According to rev-vdW-DF2, SiH4 adsorbate on IrSi(011) with Si termination, indexed with axes b < a < c (remark: some starts fell apart, so it may be short-lived) has a ΔE_ZPE upon adsorption of 0.02 eV, a Bader charge on the adsorbate (net) of 0.00 e, an adsorbate-induced work function change, one adsorbate per 1.57 nm² of -0.12 eV and a largest harmonic frequency of the adsorbed species of 2180 cm^-1. At the DFT-LDA level, 2D In2Se3 (monolayer, structure type α-In2Se3) (at -1% biaxial strain, in a form with sixfold metals and the middle anion moved towards a lower metal, on the polar form's lattice) (remark: not checked against measurements) shows an energy measured from that of the polar configuration of -43.02 meV per 5-atom cell. At the transition-state theory on PBE0-D3(BJ) level, the gas-phase reaction Ni(dmamp)2 + H2 → NiH(dmamp) + Hdmamp (dmamp: 1-dimethylamino-2-methyl-2-propoxo) (remark: not checked against measurements; the saddle lies below the separated products; a ground state's spin is unsure; the products need a change of spin; oxidative addition wasn't searched) shows a log10 of the effective first-order rate constant in s⁻¹ for 100 Pa of coreactant at 200 °C of -7.7, a log10 of the effective first-order rate constant in s⁻¹ for 100 Pa of coreactant at 300 °C of -5.6 and a log10 of the effective first-order rate constant in s⁻¹ for 100 Pa of coreactant at 400 °C of -4.1. According to scalar-relativistic LDA, the isolated neutral Ga–Cs diatomic system (lowest electronic state found, head-on collision, by centre-of-mass energy) (remark: not checked against measurements) has a minimum interatomic separation R_min in a collision at 1000 eV of 0.657 Å and a minimum interatomic separation R_min in a collision at 3000 eV of 0.4658 Å. At the transition-state theory on optB88-vdW//r²SCAN+rVV10 level, (2,4-dimethylpentadienyl)(ethylcyclopentadienyl)ruthenium adsorbed on a full inhibitor layer of acetylacetone (enol) (bound by Hacac → C5H7O2* + ½ H2; 3.4 per nm²), less one molecule per cell, on clean TiN(100) (1.78 nm² cell, gas at 10 Pa) (remark: not checked against measurements; its electronic state is in doubt; with estimated vibrations) shows a log10(θ) at adsorption-desorption equilibrium for the intact molecule, 250 °C, reactions ignored of -8.5. According to r²SCAN+rVV10, the reaction O-Hf(C5H5)(NMe2)2* + H2O → O-Hf(C5H5)(NMe2)(OH)* + HNMe2 (co-reactant's ligand exchange; following O-H* + HfCp(NMe2)3 → O-Hf(C5H5)(NMe2)2* + HNMe2; the grafted Hf is bonded to one O of the surface) on amorphous Ta2O5 with an areal OH density of 4.7 groups/nm² (1.27 nm² cell) (remark: one patch of a glass that a learned potential made; other bonds change too) has a ΔZPE of reaction (separated reactants → separated products) of 0.10 eV. At the PBE0-D3(BJ) on r²SCAN+rVV10 geometries level, one NH3 molecule in amorphous SiO2 (at one cell's lowest site, centred 2.48 Å from the nearest atom of the undisturbed glass, closest contact N to Si 2.02 Å) (remark: not checked against measurements; a learned potential made the glass) shows an energy of solution from the gas phase (negative if energetically favourable) of -0.81 eV. According to RPBE ΔSCF on r²SCAN+rVV10 geometries, a surface Ru atom (bonded to 9 Ru, and to Br of the adsorbate; 1.2 Å below the adsorbate-free surface's top heavy atom) beside reacted Br2 (split into 2 × Br (on Ru)) on (2×2)-O/Ru(0001) (0.25 ML, hcp hollow) (coverage 0.99 per nm²) (remark: other products may be lower) has a Ru 3d5/2 core-level binding energy relative to EF (calibrated against one experimental peak) of 279.57 eV and a XPS chemical shift of Ru 3d5/2 from the substrate component of -0.42 eV. At the GGA-PBEsol level, the (31-43) twin interface in TaN (WC type) (remark: not checked against measurements; a lower structure may exist) shows a separation energy of 3.64 J/m^2. At the HSE level, B on Zn's site in ZnInGaO4 (R3m) (ordered model, charge +1) (remark: its small supercell probably lowers the symmetry) shows a B–O distance to the 2 nearest O neighbors of 1.54 Å, a force constant k of the B–O stretch (2 nearest O atoms) of 3.6 eV/Å², an interatomic distance r(B–O) to the 3rd through 4th closest O atoms of 1.56 Å, a B–O bond-stretching force constant k (3rd–4th closest O atoms) of 2.2 eV/Å², a d(B–O) for the 5th nearest O atom of 2.81 Å and a bond-stretching force constant k between B and its 5th closest O atom of -0.7 eV/Å². At the transition-state theory on rev-vdW-DF2//r²SCAN+rVV10 level, the reaction F* + SiF3* → SiF4 (ligand's removal by a reducing agent's fragment; following SiF4 → SiF3* + F*; the grafted Si is bonded to one Ir of the surface) on clean Ir(111) (1.02 nm² cell) (remark: not checked against measurements) shows a log k (base 10, s⁻¹), 100 °C of 7.2, a log k (base 10, s⁻¹), 200 °C of 8.3, a log k (base 10, s⁻¹), 300 °C of 9.0 and a log k (base 10, s⁻¹), 400 °C of 9.5. According to r²SCAN, the H impurity at a coherent Rh(111)–Ru(0001) interface (most stable site, one solute atom per 0.75 nm², matched at 1:1 surface cells, rotated by 0°, Ru strained by -0.6% and -0.6%) (remark: an idealized interface, with no sites tried inside the Ru) has a solute-to-nearest-Rh distance for the H solute of 1.90 Å, a H solute charge from Bader analysis of -0.11 e and a Voronoi volume VV of solute H of 7.4 Å^3.